Formula & Symmetry & System & Theory & Result \\
\hline
tetragonal Al$_2$Ca$_3$O$_5$F$_2$ & I4/mmm & - & HSEsol & computed E$_g$ (direct) 6.44 eV; D$_{calc}$ 3.69 g/cm³; energy above the convex hull of competing phases 47 meV/atom \\
rhombohedral Pb$_5$Hf$_4$ZrO$_{15}$ (lead hafnium zirconium oxide) & R$\bar{3}$ & - & DFT-r2SCAN & average volume per atom 17 Å³ per atom \\
rhombohedral Co$_3$Pd intermetallic & R$\bar{3}$m & (0001) facet, slab: large & RPBE & RPBE ΔE$_{ads}$(*H) 0.01 eV; RPBE ΔE$_{ads}$(*S) -0.33 eV; RPBE adsorption energy of H relative to that of S 0.35 eV \\
tetragonal Nb$_7$Ba$_2$O$_8$F$_2$ & I4/mmm & - & DFT-r2SCAN & bulk elastic modulus 151 GPa \\
monoclinic Bi$_{30}$GdLaO$_{16}$Se$_{32}$ & Pm & - & r2SCAN+rVV10 & bulk elastic modulus 66 GPa \\
Ca12Si3O16(OH)4 & P4/n & - & DFT-PBEsol & average volume per atom 12 Å³ per atom \\
rhombohedral RbRhS$_2$ (rubidium rhodium sulfide) & R$\bar{3}$m & - & r2SCAN+rVV10 & D$_{calc}$ 5.05 g/cm³; energy above the convex hull of competing phases -50 meV/atom; energy of cohesion 4.13 eV/atom \\
monoclinic Pr$_2$HoTaN$_4$ (praseodymium holmium tantalum nitride) & C2/c & - & DFT-PBEsol & shear modulus 120 GPa; Young's modulus of elasticity 296 GPa \\